Crystal & System & Functional & Remark & Result \\
\hline
bare Mo(110) & reaction Mo(C6H6)2 → C12H11Mo* + H* (by C-H scission), 1.12 nm² cell, gas at 10 Pa & transition-state theory on optB88-vdW//r2SCAN+rVV10 & r2SCAN+rVV10 missed its lab check on sticking probabilities; a structure isn't fully relaxed; assumes that the H is carried off; crowded by its periodic images; the adsorbed molecule has a nearly broken bond & log10 of the net rate per site in s⁻¹ at 150 °C, ignoring competing reactions 1.0; log10 of the net rate per site in s⁻¹ at 250 °C, ignoring competing reactions 3.3; log10 of the net rate per site in s⁻¹ at 350 °C, ignoring competing reactions 4.1; log10 of the net rate per site in s⁻¹ at 450 °C, ignoring competing reactions 4.1 \\
a-Si3N4 with 4.3 NH2/nm² and 4.3 NH/nm² & reaction N-H* + Hf(MeCp)2Me(OMe) → N-Hf(MeCp)2Me* + MeOH (Hf(MeCp)2Me(OMe) = methoxo(methyl)bis(methylcyclopentadienyl)hafnium) at a full inhibitor layer of acetic acid (bound by AcOH + NH2* → C2H3O2* + NH3; 4.3 per nm²), 1.16 nm² periodic slab, gas held at 10 Pa & transition-state theory on optB88-vdW//r2SCAN+rVV10 & not checked against measurements; a spectator ligand has slipped on or left its metal; its edge-sharing tetrahedra may be unusually reactive; one patch of a glass that a learned potential made; the slab has a lower form; with estimated vibrations & log10 of the net rate per site in s⁻¹ at 150 °C, ignoring competing reactions -21.1; log10 of the net rate per site in s⁻¹ at 250 °C, ignoring competing reactions -18.0; log10 of the net rate per site in s⁻¹ at 350 °C, ignoring competing reactions -15.9 \\
a-SiO2 with an OH site density of 4.1 sites/nm² & reaction [C4H12NSi]* + Ru(dmbd)(CO)3 → [C4H12NSi]Ru(dmbd)(CO)2* + CO (Ru(dmbd)(CO)3 = tricarbonyl(2,3-dimethylbutadiene)ruthenium) at a full inhibitor layer of bis(dimethylamino)dimethylsilane (bound by SiMe2(NMe2)2 + H* → SiC4H12N* + C2H7N; 2.1 per nm²), less one molecule per cell,, 1.45 nm² periodic slab, gas held at 10 Pa & transition-state theory on r2SCAN+rVV10 & not checked against measurements; a higher saddle may lie on the way; an unconfirmed saddle; one patch of a glass that a learned potential made; the reference layer relaxed to a lower form; the slab has a lower form; with estimated vibrations & log10 of the net rate per site in s⁻¹ at 150 °C, ignoring competing reactions -19.5; log10 of the net rate per site in s⁻¹ at 250 °C, ignoring competing reactions -16.5; log10 of the net rate per site in s⁻¹ at 350 °C, ignoring competing reactions -14.4 \\
bare (100) face of TiN & reaction Mo(MeCp)(CO)2(NO) → O* + C8H7MoNO2* (Mo(MeCp)(CO)2(NO) = dicarbonyl(methylcyclopentadienyl)(nitrosyl)molybdenum), 1.16 nm² periodic slab, gas held at 10 Pa & transition-state theory on optB88-vdW//r2SCAN+rVV10 & r2SCAN+rVV10 missed its lab check on sticking probabilities & log10 of the net rate per site in s⁻¹ at 150 °C, ignoring competing reactions 4.2; log10 of the net rate per site in s⁻¹ at 250 °C, ignoring competing reactions 4.2; log10 of the net rate per site in s⁻¹ at 350 °C, ignoring competing reactions 4.1; log10 of the net rate per site in s⁻¹ at 450 °C, ignoring competing reactions 4.1 \\
a-HfO2 with an OH site density of 6.7 sites/nm² & reaction Ru(tmm)(CO)3 → Ru(tmm)(CO)2* + CO (Ru(tmm)(CO)3 = tricarbonyl(trimethylenemethane)ruthenium) at a full inhibitor layer of aniline (bound by aniline + OH* → C6H6N* + H2O; 4.2 per nm²), 1.19 nm² periodic slab, gas held at 10 Pa & transition-state theory on optB88-vdW//r2SCAN+rVV10 & not checked against measurements; a surface atom is drawn up, over an unknown barrier; from a constrained structure, not a true saddle; one patch of a glass that a learned potential made; the final products' energy is unknown; with estimated vibrations & log10 of the net rate per site in s⁻¹ at 150 °C, ignoring competing reactions -33.4; log10 of the net rate per site in s⁻¹ at 250 °C, ignoring competing reactions -27.1; log10 of the net rate per site in s⁻¹ at 350 °C, ignoring competing reactions -22.8 \\
amorphous Al2O3 with 7.2 OH per nm² & reaction O-H* + HfCpCl3 → O-HfCl3* + CpH (HfCpCl3 = trichloro(cyclopentadienyl)hafnium), 1.11 nm² cell, gas at 10 Pa & transition-state theory on ωB97M-V//r2SCAN+rVV10 & r2SCAN+rVV10 missed its lab check on sticking probabilities; a higher saddle may lie on the way; includes a surface proton's move; one patch of a glass that a learned potential made; other bonds change too; the slab has a lower form; with estimated vibrations & log10 of the net rate per site in s⁻¹ at 150 °C, ignoring competing reactions -3.7; log10 of the net rate per site in s⁻¹ at 250 °C, ignoring competing reactions -0.8; log10 of the net rate per site in s⁻¹ at 350 °C, ignoring competing reactions 1.1; log10 of the net rate per site in s⁻¹ at 450 °C, ignoring competing reactions 1.1 \\
Si(110):H with one Si–H bond per top-layer atom & reaction Si-H* + SiH3Me → Si-SiH2Me* + H2 (SiH3Me = methylsilane), 1.25 nm² periodic slab, gas held at 10 Pa & transition-state theory on ωB97M-V//r2SCAN+rVV10 & r2SCAN+rVV10 missed its lab check on sticking probabilities; a lower path may exist & log10 of the net rate per site in s⁻¹ at 150 °C, ignoring competing reactions -29.3; log10 of the net rate per site in s⁻¹ at 250 °C, ignoring competing reactions -23.4; log10 of the net rate per site in s⁻¹ at 350 °C, ignoring competing reactions -19.3; log10 of the net rate per site in s⁻¹ at 450 °C, ignoring competing reactions -16.4 \\
a-Ta2O5 with an OH site density of 4.7 sites/nm² & reaction O-H* + MoO2Cl2 → O-MoOCl2(OH)* at a full inhibitor layer of ethanol (bound by EtOH + OH* → C2H5O* + H2O; 4.7 per nm²), less one molecule per cell,, 1.27 nm² periodic slab, gas held at 10 Pa & transition-state theory on HSE06-D3(BJ)//r2SCAN+rVV10 & not checked against measurements; one patch of a glass that a learned potential made; the product can fall back, so it assumes a further step that takes 1 s; the slab has a lower form; with estimated vibrations & log10 of the net rate per site in s⁻¹ at 250 °C, ignoring competing reactions -8.0; log10 of the net rate per site in s⁻¹ at 400 °C, ignoring competing reactions -9.3; log10 of the net rate per site in s⁻¹ at 550 °C, ignoring competing reactions -10.1 \\
hydroxylated monoclinic ZrO2(-111), with 4.5 bridging OH per nm² & reaction O-H* + Zr(NMe2)4 → O-Zr(NMe2)3* + HNMe2 (Zr(NMe2)4 = tetrakis(dimethylamido)zirconium) at a full inhibitor layer of bis(dimethylamino)dimethylsilane (bound by SiMe2(NMe2)2 + H* → SiC4H12N* + C2H7N; 2.3 per nm²), less one molecule per cell,, 1.33 nm² cell, gas at 10 Pa & transition-state theory on HSE06-D3(BJ)//r2SCAN+rVV10 & not checked against measurements; with estimated vibrations & log10 of the net rate per site in s⁻¹ at 150 °C, ignoring competing reactions 4.2; log10 of the net rate per site in s⁻¹ at 250 °C, ignoring competing reactions 4.1; log10 of the net rate per site in s⁻¹ at 350 °C, ignoring competing reactions 4.1 \\
model native oxide of Cu: Cu2O(100), bridging OH coverage 5.6 per nm² & reaction [C5H7O2]* + Ru(EtCp)2 → EtCp* + [C5H7O2]Ru(EtCp)* (Ru(EtCp)2 = bis(ethylcyclopentadienyl)ruthenium) at a full inhibitor layer of acetylacetone (enol) (bound by Hacac + OH* → C5H7O2* + H2O; 2.8 per nm²), 1.43 nm² periodic slab, gas held at 10 Pa & transition-state theory on HSE06-D3(BJ)//r2SCAN+rVV10 & not checked against measurements; from a constrained structure, not a true saddle; the constraint may raise the top; the product can fall back, so it assumes a further step that takes 1 s; with estimated vibrations & log10 of the net rate per site in s⁻¹ at 150 °C, ignoring competing reactions -42.0; log10 of the net rate per site in s⁻¹ at 250 °C, ignoring competing reactions -36.6; log10 of the net rate per site in s⁻¹ at 350 °C, ignoring competing reactions -32.8 \\
bare W(110) & reaction HfCpCl3 → Hf(C5H5)Cl2* + Cl* (HfCpCl3 = trichloro(cyclopentadienyl)hafnium) at a full inhibitor layer of (dimethylamino)trimethylsilane (bound by SiMe3(NMe2) → SiC5H14N* + ½ H2; 2.0 per nm²), less one molecule per cell,, 1.48 nm² cell, gas at 10 Pa & transition-state theory on optB88-vdW//r2SCAN+rVV10 & not checked against measurements; an upper limit; with estimated vibrations & log10 of the net rate per site in s⁻¹ at 150 °C, ignoring competing reactions 4.1; log10 of the net rate per site in s⁻¹ at 250 °C, ignoring competing reactions 4.1; log10 of the net rate per site in s⁻¹ at 350 °C, ignoring competing reactions 4.1 \\
bare C54-TiSi2(001) & reaction EtOH → OEt* + H* (by O-H scission; EtOH = ethanol), 1.57 nm² cell, gas at 10 Pa & transition-state theory on rev-vdW-DF2//r2SCAN+rVV10 & this method missed its lab check on sticking probabilities; assumes that the H is carried off; other bonds change too; the slab has a lower form & log10 of the net rate per site in s⁻¹ at 150 °C, ignoring competing reactions 4.6; log10 of the net rate per site in s⁻¹ at 250 °C, ignoring competing reactions 4.5; log10 of the net rate per site in s⁻¹ at 350 °C, ignoring competing reactions 4.5; log10 of the net rate per site in s⁻¹ at 450 °C, ignoring competing reactions 4.5 \\
bare (0001) face of ruthenium & reaction HfCp(NMe2)3 → C11H22HfN3* + H* (by C-H scission; HfCp(NMe2)3 = (cyclopentadienyl)tris(dimethylamido)hafnium) at a full inhibitor layer of methanesulfonic acid (bound by MeSO3H → CH3SO3* + ½ H2; 5.7 per nm²), less one molecule per cell,, 1.57 nm² periodic slab, gas held at 10 Pa & transition-state theory on optB88-vdW//r2SCAN+rVV10 & not checked against measurements; a product has no bond to the surface, and might desorb; assumes that the H is carried off; the inhibitors move aside, over an unknown barrier; with estimated vibrations & log10 of the net rate per site in s⁻¹ at 150 °C, ignoring competing reactions -7.4; log10 of the net rate per site in s⁻¹ at 250 °C, ignoring competing reactions -7.3; log10 of the net rate per site in s⁻¹ at 350 °C, ignoring competing reactions -7.2 \\
bare (111) face of copper & reaction [C6H6N]* + TaCl5 → Cl* + [C6H6N]TaCl4 at a full inhibitor layer of aniline (bound by aniline → C6H6N* + ½ H2; 5.4 per nm²), less one molecule per cell,, 1.48 nm² periodic slab, gas held at 10 Pa & transition-state theory on r2SCAN+rVV10 & not checked against measurements; a higher saddle may lie on the way; a lower path may exist; an unconfirmed saddle; with estimated vibrations & log10 of the net rate per site in s⁻¹ at 250 °C, ignoring competing reactions -17.3; log10 of the net rate per site in s⁻¹ at 400 °C, ignoring competing reactions -13.5; log10 of the net rate per site in s⁻¹ at 550 °C, ignoring competing reactions -11.0 \\
a-TiO2 with an OH site density of 4.1 sites/nm² & reaction O-H* + Ru(dmbd)(CO)3 → O-Ru(CO)3(dmbd·H)* (Ru(dmbd)(CO)3 = tricarbonyl(2,3-dimethylbutadiene)ruthenium), 1.46 nm² periodic slab, gas held at 10 Pa & transition-state theory on r2SCAN+rVV10 & this method missed its lab check on sticking probabilities; a lower path may exist; one patch of a glass that a learned potential made; the product can fall back, so it assumes a further step that takes 1 s & log10 of the net rate per site in s⁻¹ at 150 °C, ignoring competing reactions -7.8; log10 of the net rate per site in s⁻¹ at 250 °C, ignoring competing reactions -9.2; log10 of the net rate per site in s⁻¹ at 350 °C, ignoring competing reactions -10.2; log10 of the net rate per site in s⁻¹ at 450 °C, ignoring competing reactions -10.9 \\